DFT results

SevenNet-0 (machine-learned potential) run on Mo3Nb4V2 [P-3m1], (11-20) facet, film 4.5 angstroms in thickness finished: surface energy γ = 2.41 J/m^2
DFT-r2SCAN run on BPt2Rh [Pmmn], (100) facet, film 6.9 angstroms in thickness finished: surface energy γ = 2.20 J/m^2
DFT-r2SCAN run on HgZnTe2 [I-42d], (110) surface, 11.1 Å film finished: surface energy γ = 0.23 J/m^2
DFT-HSE06 run on titanium monosilicide (TiSi) [Cmmm], (100) facet, film 9.0 angstroms in thickness (remark: doubtful: it includes the strain energy of another functional's geometry) finished: surface energy γ = 1.74 J/m^2
OFR2 run on La3N6Ti2 [I4/mmm], (101) facet, film 11.6 angstroms in thickness (remark: doubtful: it includes the strain energy of another functional's geometry) finished: surface energy γ = 1.31 J/m^2
DFT-HSE06 run on Zr6GeSb2 [P-62m], (10-10) surface, 6.5 Å film (remark: doubtful: it includes the strain energy of another functional's geometry) finished: surface energy γ = 1.64 J/m^2
DFT-r2SCAN run on In2MgRh [Cmcm], (001) facet, film 8.4 angstroms in thickness finished: surface energy γ = 1.01 J/m^2
r2SCAN+D3(BJ) run on BaPt2Zn4 [P4_2/mnm], (100) facet, film 11.8 angstroms in thickness finished: surface energy γ = 1.46 J/m^2
HISS run on TlSe-type GaInSe2 [I4/mcm], (100) facet, film 4.1 angstroms in thickness (remark: doubtful: it includes the strain energy of another functional's geometry) finished: surface energy γ = 0.27 J/m^2
PET-OMat-S (machine-learned potential) run on MgNiO3 [Pnma], (001) facet, film 9.7 angstroms in thickness finished: surface energy γ = 1.17 J/m^2
MS-B86bl run on In8Sn [I4/mmm], (110) facet, film 20.4 angstroms in thickness (remark: doubtful: it includes the strain energy of another functional's geometry) finished: surface energy γ = 0.38 J/m^2
BEEF-vdW run on Ag3Ca2Mg [P-3m1], (10-10) facet, film 13.0 angstroms in thickness (remark: doubtful: it includes the strain energy of another functional's geometry) finished: surface energy γ = 0.72 J/m^2
LAK run on Cs2Te3 [Immm], (100) facet, film 4.4 angstroms in thickness (remark: doubtful: it includes the strain energy of another functional's geometry) finished: surface energy γ = 0.11 J/m^2
HSE03 run on LuO4W [P2/c], (010) facet, film 5.5 angstroms in thickness (remark: doubtful: it includes the strain energy of another functional's geometry) finished: surface energy γ = 0.78 J/m^2
PET-MAD-S 1.6 (machine-learned potential) run on SbTeTi [Immm], (001) facet, film 12.9 angstroms in thickness finished: surface energy γ = 1.44 J/m^2
DFT-PBEsol run on CaInZn [P-62m], (10-10) facet, film 18.8 angstroms in thickness finished: surface energy γ = 0.81 J/m^2
HISS run on Br5SbSr4 [C2/m], (010) facet, film 6.9 angstroms in thickness (remark: doubtful: it includes the strain energy of another functional's geometry) finished: surface energy γ = 0.43 J/m^2
DFT-r2SCAN run on As2BaCa [P-6m2], (11-20) facet, film 7.1 angstroms in thickness (remark: doubtful: the cells may differ in a second way, such as a distortion that only some of them made, so their differences needn't come from the stated change) finished: surface energy γ = 0.84 J/m^2
EAM (force field) run on Al3Co [P4_2/mnm], (100) facet, film 15.5 angstroms in thickness finished: surface energy γ = 1.85 J/m^2
DFT-HSE06 run on barium disilicide (BaSi2) [C2/m], (010) facet, film 8.3 angstroms in thickness (remark: doubtful: it includes the strain energy of another functional's geometry) finished: surface energy γ = 0.60 J/m^2
DFT (LDA) run on Ba2Ga2Pd [C2/m], (001) facet, film 10.6 angstroms in thickness (remark: doubtful: it includes the strain energy of another functional's geometry) finished: surface energy γ = 0.74 J/m^2
SevenNet-0 (machine-learned potential) run on Ag2O2Pd [Immm], (010) facet, film 4.5 angstroms in thickness finished: surface energy γ = 0.56 J/m^2
DFT-r2SCAN run on VMo [Fd-3m], (001) surface, 10.6 Å film finished: surface energy γ = 3.09 J/m^2
MEAM (force field) run on CoV5 [Cmmm], (010) facet, film 6.1 angstroms in thickness finished: surface energy γ = 2.61 J/m^2
DFT-r2SCAN run on Se4Ti3 [C2/m], (010) facet, film 8.7 angstroms in thickness finished: surface energy γ = 0.76 J/m^2
r2SCAN+rVV10 run on InNa5O4 [Pmmn], (100) facet, film 11.0 angstroms in thickness (remark: doubtful: it includes the strain energy of another functional's geometry) finished: surface energy γ = 1.00 J/m^2
r2SCAN+rVV10 run on CaCu2Si [P6_3/mmc], (10-10) facet, film 7.0 angstroms in thickness finished: surface energy γ = 1.61 J/m^2
DFT-HSE06 run on AlCa2Ga3 [Cm], (010) facet, film 9.0 angstroms in thickness (remark: doubtful: it includes the strain energy of another functional's geometry) finished: surface energy γ = 0.94 J/m^2
DFT-r2SCAN run on BaRh2Sb [R-3m], (10-10) facet, film 6.5 angstroms in thickness finished: surface energy γ = 1.23 J/m^2
DFT-HSE06 run on O5TiV2 [Cmcm], (001) facet, film 4.9 angstroms in thickness finished: surface energy γ = 1.25 J/m^2
PET-OMAD-S (machine-learned potential) run on cubic boron arsenide [F-43m], (110) facet, film 6.8 angstroms in thickness finished: surface energy γ = 1.61 J/m^2
DFT-r2SCAN run on MgN4Zr3 [I4/mmm], (100) facet, film 11.3 angstroms in thickness finished: surface energy γ = 1.53 J/m^2